compound  case  theory  remark  Mg 2p3/2 CLS relative to the substrate component [eV]  ΔBE_initial(Mg 2p3/2) vs. substrate peak [eV]  final-state (screening) contribution to the Mg 2p3/2 binding energy shift from the substrate line [eV]
clean (100)-oriented MgO surface  surface Mg atom (bonded to 5 O, and to O of the adsorbate; 0.1 Å above the adsorbate-free surface's top heavy atom; one of 2 alike) beside reacted acetylacetone (enol) (split into C5H7O2 (on Mg) and H (on O)), coverage 0.71 per nm²  r2SCAN ΔSCF on r2SCAN+rVV10 geometries  other products may be lower  0.53  0.34  0.19